Ca4Sb6O19 (I23) was studied in r2SCAN shifted to the HSE06 gap, where its threshold energy for direct absorption of 10 per micrometer equals 5.60 eV, its direct-transition absorption coefficient α(589 nm) equals 0.00 per μm and its ideal solar conversion efficiency of a 0.5 micron thick PV cell without phonon-assisted absorption equals 0.0 %. pyrochlore Sn2Lu2O7 was studied in r2SCAN shifted to the HSE06 gap, where its threshold energy for direct absorption of 10 per micrometer equals 5.81 eV, its direct-transition absorption coefficient α(589 nm) equals 0.00 per μm and its ideal solar conversion efficiency of a 0.5 micron thick PV cell without phonon-assisted absorption equals 0.0 %.